We ran vdW-DF-C09 on Zr3TiS4Se4 (No. 8) (remark: doubtful: it includes the strain energy of another functional's geometry) and found that its mixing energy relative to ZrSSe and TiSSe in the P63mc structure is 14.20 meV/atom.
When ZrTi3S4Se4 (No. 8) is calculated with optB86b-vdW (remark: doubtful: it includes the strain energy of another functional's geometry), the mixing energy relative to ZrSSe and TiSSe in the P63mc structure is 18.87 meV/atom.